Calculated properties

crystal & system & functional & remark & result \\
\hline
a free-standing (110) film of 8 cation layers cut from polar orthorhombic (Pca21) HfO2 & polar axis c, with 1 × (O added as a peroxide) on each face per 36 Å² cell & r²SCAN+rVV10 & not checked against measurements & energy change from the bare film (per O added as a peroxide, taking up O2, negative if favorable) -0.039 eV; magnitude of the difference between its faces' vacuum levels 0.01 eV; change in ionisation energy from the bare film (from the bulk band edge, mean of both faces) 1.19 eV \\
slab model of the orthorhombic Pca21 ZrO$_2$ (111) surface (free-standing, 10 cation layers) & polar direction c, 46 Å² surface cell with 1 F⁻ attached to the positive face and 1 O exchanged for F on the negative face & PBEsol on r²SCAN+rVV10 geometries & not checked against measurements; the bare film is only metastable & energy change from the bare film (per pair of charges put on the faces, taking up HF and giving off H2O, negative if favorable) -3.790 eV \\
slab model of the orthorhombic Pca21 Hf$_{0.5}$Zr$_{0.5}$O$_2$ (101) surface (free-standing, 8 cation layers) & polar axis [001], Hf planes alternating with Zr planes, O → 2 F substitution at a coverage of 1 per 37 Å² on each surface & HSE06 on r²SCAN+rVV10 geometries & not checked against measurements; includes the effect of the field from its faces' net charge; the bare film is only metastable; it may have no barrier to the lower form; only metastable & energy change from the bare film (per O replaced by 2 F, taking up HF and giving off H2O, negative if favorable) -3.164 eV \\
isolated AlN(0001) slab of 6 cation planes built from the P6_3mc wurtzite phase & 2×2 cell, adsorbates: OH⁻ (positive face) and H⁺ (negative face), coverage 1 per 33 Å² on each face & r²SCAN on r²SCAN+rVV10 geometries & not checked against measurements; unsure, as the film's gap is nearly or fully closed in r2SCAN+rVV10; includes the effect of the field from its faces' net charge; the bare film is only metastable; it may have no barrier to the lower form; only metastable & energy change from the bare film (per pair of charges put on the faces, taking up H2O, negative if favorable) -6.296 eV \\